{"compound": "isolated neutral O–Ga diatomic system", "system": "lowest-energy state found, μ > 0 for Ga(δ+) polarity", "method": "scalar-relativistic r2SCAN", "dipole moment with the atoms 0.9 Å apart [D]": -1.28, "dipole moment with the atoms 1 Å apart [D]": 0.02, "dipole moment with the atoms 1.1 Å apart [D]": 1.02, "dipole moment with the atoms 1.2 Å apart [D]": 1.80, "dipole moment with the atoms 1.3 Å apart [D]": 2.38, "dipole moment with the atoms 1.4 Å apart [D]": 2.84}
{"compound": "cubic Y2O3", "space_group": "Ia-3, #206", "system": "Y-site Sb (Sb(Y)), 0 charge state, on the 6-fold coordinated Y site (Y–O = 2.28 Å)", "method": "DFT-r2SCAN", "remark": "such values missed their lab check, which had only other elements", "Y 3d core-electron binding energy shift ΔCEBE referenced to defect-free bulk (initial-state model, mean of 3 atoms at a distance of 3.5 Å from the defect centre) [eV]": 0.11, "Y 3d core-electron binding energy shift ΔCEBE referenced to defect-free bulk (initial-state model, mean of 3 atoms at a distance of 3.6 Å from the defect centre) [eV]": -0.12, "Y 3d BE(defective) − BE(pristine), initial state only, 3-atom mean for the lower-valued of 2 kinds of site at 4.0 Å from the defect centre [eV]": -0.08, "mean Y 3d BE shift vs. defect-free bulk in the initial-state approximation (2 atoms 4.0 Å from the defect centre, higher-valued of 2 groups at this distance) [eV]": 0.15}
{"compound": "amorphous HfO2 surface bearing 6.7 OH groups per nm²", "system": "reaction O-[C5H13O2Si]* + MoO2Cl2 → O-MoOCl2(O[C5H13O2Si])* at a full inhibitor layer of trimethoxy(propyl)silane (bound by Si(nPr)(OMe)3 + H* → SiC5H13O2* + CH4O; 2.5 per nm²), lateral cell area: 1.19 nm²", "method": "r2SCAN+rVV10", "remark": "an unconfirmed saddle; one patch of a glass that a learned potential made", "Bader atomic charge of the Si atom taking part in the reaction, at the transition state [e]": 3.19, "Bader atomic charge of the Mo atom taking part in the reaction, at the transition state [e]": 2.58}
{"compound": "acetic acid adsorbed on fluorinated β-Ga2O3(010), with 2.9 terminal F and 8.7 bridging F per nm²", "system": "molecular adsorption, coverage 0.73 nm⁻²", "method": "r2SCAN+rVV10", "remark": "the surface is metastable, as it has a lower form", "shortest bond length between an O atom of the adsorbate and an Ga atom of the surface [Å]": 1.97, "shortest H···F hydrogen-bond distance (adsorbate O-H donor) [Å]": 1.63, "largest change in d(C–O) from the free to the adsorbed molecule [Å]": -0.060, "largest change in d(O–H) from the free to the adsorbed molecule [Å]": 0.026, "largest change in C–C bond distance upon adsorption [Å]": -0.015}